Calculated properties

According to PBE0-D3(BJ) on r²SCAN+rVV10 geometries, the reaction P-O + H2 → P-H + H-O of one molecule with one P-O bond in phosphosilicate glass (P/Si molar ratio 0.125, simulated as Si32P4O74) (at one 1.55 Å bond picked as typical, with the attacked P bonded to 4 O, and the leaving O to 1 P and 1 Si at an angle of 145° to the bond) (remark: the glass is a bond-switching model; the highest of 2 saddles; the H passes by way of another atom; a higher saddle may lie on the way) has a calculated supercell bandgap at the Γ point in the transition state of 6.55 eV. At the r²SCAN level, a Ga atom (bonded to 5 O at 1.86 to 2.18 Å) in amorphous InGaZnO4 (cooled at 270 K/ps) (defect-free, quenched sample 7) (remark: such values missed their lab check; a learned potential made the glass) shows a ⁷¹Ga quadrupole coupling C_Q (eQV_zz/h) of -16.1 MHz and an asymmetry parameter η of the electric field gradient tensor of 0.81. At the r²SCAN+rVV10 level, a free-standing (101) film of 8 cation layers cut from polar orthorhombic (Pca21) HfO2 (polar axis c, with 1 × (F⁻ added on the positive face and H⁺ added on the negative face) per 36 Å² cell) (remark: not checked against measurements) shows an effective coordination number in cation layer 7, counted from the positively polarized surface of 6.5 and an effective coordination number in cation layer 8, counted from the positively polarized surface of 5.1. According to HSE06-D3(BJ)//r²SCAN+rVV10, the reaction PH3 → PH2* + H* on amorphous Al2O3 film surface with an areal OH density of 7.2/nm² (1.11 nm² cell) (remark: r2SCAN+rVV10 missed its lab check on barriers; includes a surface proton's move; one patch of a glass that a learned potential made; the slab has a lower form) has a ΔE‡ (from the adsorbed state) of 2.44 eV. According to HSE06, V_In in indium monophosphide (in its lowest form at each charge) has a lowest principal value of the elastic dipole tensor for q = -2, EF = E_VBM (positive = expansive) of -8.9 eV, an intermediate principal value of the force dipole tensor (elastic dipole, positive for dilation of the crystal) in the -2 charge state, EF at the valence band top of -5.3 eV and a largest principal value of the elastic dipole tensor in charge state -2 with the Fermi level at the VBM (positive for lattice expansion) of -5.3 eV. According to ωB97X-D3(BJ), gaseous Ru(OOH)Cp(CO)2 has a dipole moment of 3.50 D. At the ωB97X-D3(BJ) level, gaseous SiF2(OtBu)⁻ (singlet, anion of: (tert-butoxo)difluorosilicon) shows a Si–F interatomic distance (central atom to ligand) of 1.689 angstrom, a d(Si–O) of 1.715 angstrom, a θ(F–Si–F) of 95 degrees, a minimum F-Si-O angle of 99 degrees and a widest angle at silicon between Si–F and Si–O bonds of 100 degrees. At the PBE0-D3(BJ)//ωB97X-D3(BJ) level, the gas-phase dissociative electron attachment e⁻ + IrCp(CO)(PF3) → Ir(CO)(PF3)⁻ + Cp (remark: not checked against measurements) shows a minimum energy thermochemically required for the reaction at 0 K of 2.11 eV. At the optB88-vdW//r²SCAN+rVV10 level, the reaction SiH2(NEt2)2 → C8H21N2Si* + H* (by C-H scission; SiH2(NEt2)2 = bis(diethylamino)silane) on clean (110) surface of molybdenum (1.12 nm² cell) (remark: r2SCAN+rVV10 missed its lab check on barriers; crowded by its periodic images) shows a ΔE‡ (from the adsorbed state) of 0.77 eV. At the HISS level, Pt_Si in 4H-carborundum (space group P6_3mc, No. 186) (on the hexagonal site of Si, net spin 2 μB at charge 0 and 3 μB at charge -1) (remark: the spin is unsure; such values missed their lab check) shows an energy released on relaxing charge state 0 from the equilibrium geometry of charge state -1 to its own of 0.31 eV, a Huang-Rhys parameter for charge state 0, from the relaxed geometry of charge state -1 of 4.4, an energy of the effective phonon mode at charge 0, 1D configuration coordinate for the 0/-1 transition of 61 meV, an energy released on relaxing charge state -1 from the equilibrium geometry of charge state 0 to its own of 0.34 eV, a Huang-Rhys parameter for charge state -1, from the relaxed geometry of charge state 0 of 4.6 and an energy of the effective phonon mode at charge -1, 1D configuration coordinate for the 0/-1 transition of 65 meV. According to r²SCAN, cubic aluminium (space group Fm-3m, No. 225) (under a constant hydrostatic tension of 2 GPa, in tension along [111], other stresses relaxed, stress and strain counted from the hydrostatic state) has a true tensile stress at 15% strain of 9.65 GPa. At the PBEsol level, cubic platinum (space group Fm-3m, No. 225) (remark: not checked against measurements) shows an area-normalised bulk conductance in the ballistic limit ([1-21] direction, 300 K) of 2.17 ×10¹⁵ S/m².